orthorhombic Al4NP2As in Pmm2, #25 was studied in PBEsol, where its energy of formation equals -0.56 eV/atom.
Within HISS+SOC, Cu2ZnGeS3Te in Cm (+3% shear strain between [001] and [010]) is found to have a calculated band gap of 1.73 eV.
monoclinic VMg2O3 in C2/m, #12 was studied in PBEsol, where its bulk modulus equals 167 GPa.
monoclinic ordered Sr0.5Ca0.5GeSe2 in P2/m, #10 (+2.4% biaxial strain in the (001) plane) was studied in r²SCAN (remark: without LO-TO splitting), where its top optical phonon equals 199 cm-1.